Simulation summary

When the complex formed by an arsenic antisite on the gallium site and an arsenic antisite on the gallium site in gallium monoarsenide is calculated with HSE06 (remark: the host may rearrange around As_Ga–As_Ga(0)), the metastable transition level ε(0/1+) measured from the VBM is 0.68 eV and the metastable transition level ε(0/1+) measured down from the CBM is 0.67 eV. We ran r2SCAN with HSE06 band edges on neodymium on the sodium site in Na2PtH6 in Fm-3m (remark: 4f levels left out) and found that its transition level ε(1+/2+) measured from the VBM is 3.38 eV, its transition level ε(1+/2+) measured down from the CBM is 1.23 eV, its transition level ε(0/1+) measured from the VBM is 4.11 eV and its transition level ε(0/1+) measured down from the CBM is 0.49 eV. When Sb2F7 (0 1 0) in P21/m (terminated by F over Sb) is calculated with r2SCAN+rVV10, the theoretical surface electronic gap is 4.30 eV. When tellurium-I (10-10) (terminated by Te over Te and Te, from the bulk band edges) is calculated with HSE06, the valence band maximum below the vacuum level is 4.87 eV. In experiments on Te (P3121), the ionisation energy is 4.9 eV (photoemission threshold). When a sodium antisite on the copper site in NaLi2CuBr4 in I-42m (μ_i fixed by the host's decomposition phases) is calculated with r2SCAN+rVV10 with HSE06 band edges, the ΔE_f(q = 0) with the Fermi energy at the VBM is 0.23 eV. We ran r2SCAN+rVV10 with HSE06 band edges on a tellurium antisite on the indium site in silver indium ditelluride in I-42d (at the chemical potential limit most favorable to the defect) and found that its E_form (E_F at midgap) is 1.42 eV. When chlorine on the oxygen site in tristrontium tungstate in R-3 (on the 18f position with (x, y, z) = (0.03, 0.18, 0.41)) is calculated with r2SCAN with HSE06 band edges (remark: further charges may be stable), the unpaired-spin count for q = +1 is 0.00 and the unpaired-spin count for q = 0 is 1. We ran HSE06 on lithium on the zinc site in Zn2Ge2AsP3 in C2 and found that its transition level ε(1-/0) measured from the VBM is 0.02 eV and its transition level ε(1-/0) measured down from the CBM is 1.77 eV. When Ca vacancy in Ca6Bi2AsP in P21/c (site 4e at 0.36 0.2 0.05) is calculated with r2SCAN+rVV10 with HSE06 band edges, the 300 K emission peak width (FWHM) for capture of a CBM electron by the -1 charge state is 0.33 eV. When YCu2O4 (1 1 0) in I41/a (terminated by a half-occupied layer of Y over O, from the bulk band edges) is calculated with HSE06, the E_vac − E_CBM is 3.73 eV. When tin on the arsenic site in BaAs2 in Pc (Wyckoff position 2a (0.9, 0.35, 0.71)) is calculated with HSE06, the transition level ε(0/1+) measured from the VBM is 0.24 eV, the transition level ε(0/1+) measured down from the CBM is 0.58 eV, the transition level ε(1-/0) measured from the VBM is 0.39 eV and the transition level ε(1-/0) measured down from the CBM is 0.43 eV. When Ag4P2S7 in C2/c is calculated with r2SCAN with HSE06 band edges, the n-type pinning energy below the conduction band minimum is 1.74 eV.